* Ta₄Ir₅Zn [P4/mmm]: vdW-DF calculated band gap Eg 0.00 eV
* Ba₄SbTe₂Cl [I4/mmm]: HSE06 calculated smallest valence-to-conduction band gap at the same k-point 1.235 eV
* Cs₂AgNbS₄ [Fddd], (0 1 0)-oriented surface, 17.6-Å-thick slab: HISS+SOC calculated band gap Eg 2.97 eV
* ScMoO4F [C2/m]: HSE06 lattice constant a 9.214 angstrom, cell parameter along the b axis 7.024 angstrom, lattice parameter c 8.691 angstrom
* Ca₃Au₄Zn₂In₂ [P3̄m1], In_Au⁰ (8-fold site), 33-atom simulation cell: SG4 average DOS within approximately ±0.4 eV of the Fermi level 0.478 states/eV per atom
* CrRh₃, (100)-oriented film, ca. 8 Å thick: LDA average DOS within approximately ±0.2 eV of the Fermi level 1.473 states/eV per atom, spin polarization P close to the Fermi level 16.40 %, max. atomic spin moment ms 2.568 μB
* PdGaF6 [P-1], (010) surface, 11.2 Å film: PBEsol average DOS within approximately ±0.2 eV of the Fermi level 0.487 states/eV per atom
* Rb₄CaCdSn₂ [C2/m]: PET-OMAD-S (machine-learned potential) compression modulus 12 GPa